Calculated properties

When A15 tungsten (100)/rhombohedral CaMgC2O6 (10-14) is calculated with r2SCAN+rVV10 (remark: this method failed a lab check: work of separation), the work of separation is 0.97 J/m².

When indium arsenide/In0.8125Al0.1875P0.625Sb0.375 grown on GaSb(001) is calculated with HSE06+SOC, the electron barrier from the first layer into the second is 0.670 eV, the hole barrier from the first layer into the second is -0.121 eV, the calculated first layer's gap is 0.263 eV and the calculated second layer's gap is 0.811 eV.

When Pm-3m TiRe(110) on R-3 MnTiO3(10-14) is calculated with r2SCAN+rVV10, the shortest distance across is 2.05 Å and the interface dipole is 0.70 eV.

When Ru3Sr on top of amorphous hafnium oxide is calculated with DFT (r2SCAN) (remark: a learned potential made the glass), the work function of the parted electrode is 2.561 eV and the unrelaxed work of separation is 2.386 J/m².

We ran r2SCAN+rVV10 with HSE06 band edges on R-3m NaScO2(10-14) on Pmn21 Cu2CdSiS4(110) and found that its valence offset (film less substrate) is -1.32 eV and its conduction offset (film less substrate) is 2.11 eV.

When crystalline AuNi on top of amorphous zirconia, with 2 O/nm² at the interface is calculated with DFT (r2SCAN) (remark: a learned potential made the glass; this method failed its lab check), the effective work function is 5.230 eV.

We ran r2SCAN+rVV10 with HSE06 band edges on Pnma LaYO3(100) on Fm-3m NiO(100) and found that its valence offset (film less substrate) is -0.77 eV and its conduction offset (film less substrate) is 0.96 eV.

We ran r2SCAN with HSE06 band edges on Ni3Ir on amorphous ZrO2 (remark: a learned potential made the glass; doubtful) and found that its hole barrier is 3.443 eV.

When interfacial arsenic impurity on silicon lattice sites, Er3Si5(0001) on Si(111) (impurity sheet density 1.3×10¹⁴ cm⁻²) is calculated with DFT (r2SCAN) (remark: a lone dopant may differ; an idealized interface; this method failed its lab check), the electron barrier is 0.10 eV and the hole barrier is 0.68 eV.

When a film of VRh on InGaP2 (001) is calculated with r2SCAN with HSE06 band edges (remark: this method failed its lab check), the electron barrier is 0.56 eV and the hole barrier is 1.18 eV.

We ran DFT (r2SCAN) on a film of ZrCr2 on zinc telluride (001) and found that its interface energy is 0.37 J/m².

We ran r2SCAN+rVV10 on cubic YPt3 (110)/polar orthorhombic zirconia (110) and found that its shortest distance across is 2.03 Å and its interface dipole is 0.89 eV.